Calculated properties

Cu2La [P6/mmm], pressure: 5 GPa | GGA-PBEsol | lowest optical phonon at the zone centre (negative if imaginary): 126.4 cm⁻¹
Ba2ClF3 [Pn-3m] | GGA-PBEsol | energy of formation: -3.4 eV per atom